We ran r²SCAN on r²SCAN+rVV10 geometries on a surface Zr atom (bonded to 6 O, and to N of the adsorbate; 0.9 Å below the adsorbate-free surface's top heavy atom; one of 2 alike) beside intact adsorbed Hf(NMe2)4 on pristine monoclinic ZrO2(-111) (areal coverage of 0.75 per square nanometer) and found that its Bader charge on Zr in the ground state is 2.62 e, its Bader charge on Zr in the core-hole state, including the charge of the hole is 2.64 e and its initial-state ΔBE(Zr 3d5/2) range across like atoms (max − min) is 0.15 eV.